{"compound": "(111) surface of diamond covered with hydrogen except at the reaction site", "system": "reaction B(CH3)3(g) → B(CH3)2* + CH3* (dissociative adsorption) at two neighbouring top atoms (bare C and bare C), cell cross-section 0.88 nm² parallel to the surface", "method": "r²SCAN+rVV10", "new B-C bond length in the product [Å]": 1.67, "length of the newly formed C-C bond in the product [Å]": 1.53}